{"formula": "SnTiSSe3", "sg": "Cm", "case": "2D sheet, 2 layers", "xc": "r2SCAN+D3(BJ)", "mean distance to the nearest neighbour [Å]": 2.550, "height between the outermost atoms [Å]": 9.204, "mean spacing of the layers [Å]": 6.101}
{"formula": "Ta2MoCrN4", "sg": "P-6m2", "case": "Sn substituting for Cr, 1 in 4", "xc": "r²SCAN", "density of states within about 0.4 eV of the Fermi level [states/eV per atom]": 0.389}
{"formula": "Ce2N2Se", "sg": "P-3m1", "case": "(10-11) surface plane, 15.1 Å film", "xc": "TASK", "ionization potential [eV]": 2.3}
{"formula": "Cu4MgP2", "sg": "P4_2/mnm", "case": "(001) surface plane, 3.7 Å film", "xc": "HSE", "remark": "doubtful: it includes the strain energy of another functional's geometry", "surface energy [J/m²]": 0.7}
{"formula": "LaNiAu2", "sg": "Cmcm", "case": "(010) surface, 14.6 Å film", "xc": "r²SCAN", "mean distance to the nearest neighbour [Å]": 2.700, "distance between the film's outermost nuclei [Å]": 13.21, "shortest distance between two atoms [Å]": 2.584}
{"formula": "IrLaAs2", "sg": "R-3m", "xc": "r²SCAN", "lattice constant a [Å]": 4.073, "lattice constant c [Å]": 17.22}
{"formula": "AlFe4Hf", "sg": "F-43m", "case": "Hf-site W (WHf), 1 in 4", "xc": "GGA-PBEsol", "substitution energy [eV]": 1.4}
{"formula": "Cu2AuPt9", "sg": "P4/mmm", "case": "neutral Au vacancy (VAu), 48-atom cell", "xc": "HISS", "density of states within about 0.4 eV of the Fermi level [states/eV per atom]": 0.564}
{"formula": "pyrite iridium oxide", "xc": "AM05", "remark": "doubtful: the average over energy may be far from the value at the Fermi level itself, and can even change the other way", "density of states within about 0.4 eV of the Fermi level [states/eV per atom]": 0.627}
{"formula": "TiBa2S3Se", "sg": "Immm", "xc": "HISS", "calculated widest gap near the Fermi level [eV]": 0.747, "calculated gap between filled and empty levels [eV]": 0.747}
{"formula": "SnNi6TeSe", "sg": "I4mm", "xc": "MACE-MPA-0 (machine-learned potential)", "formation energy [eV per atom]": -0.2}
{"formula": "Ru2BiLaO6", "sg": "R3", "case": "neutral O vacancy (VO) (5-fold site), 30-atom cell", "xc": "GGA-PBEsol", "remark": "doubtful: the average over energy may be far from the value at the Fermi level itself, and can even change the other way", "density of states within about 0.4 eV of the Fermi level [states/eV per atom]": 0.651}